ZrNiGa (P-62m), partner: Cu(001)
functional: a learned potential, on a structure that it relaxed and DFT didn't
work of adhesion to Cu(001) by a learned potential, on a structure that it relaxed and DFT didn't: 3.63 J/m²